DFT results

Task: estimate the r²SCAN result for Cu3Zn4Ga (Pmma).
Answer: states at the Fermi level 0.22 per eV per atom

Task: estimate the r²SCAN result for Hf₄MoS (hafnium molybdenum sulfide) (C2/m).
Answer: states at the Fermi level 0.52 per eV per atom